DFT results

cubic Cs<sub>6</sub>TeSO<sub>8</sub>F<sub>2</sub> in F-43m, #216; SevenNet-l3i5 (machine-learned potential) (remark: doubtful: the cell and its end members may not have kept one structure); energy of mixing from Cs3TeO4F and Cs3SO4F in the P-43m structure: 7.981 meV/atom